Calculated properties

crystal & space group & case & method & density of states within about 0.4 eV of the Fermi level [states/eV per atom] \\
\hline
ThNi2 & Fd-3m & neutral Th vacancy, 24-atom cell & r2SCAN+rVV10 & 0.703 \\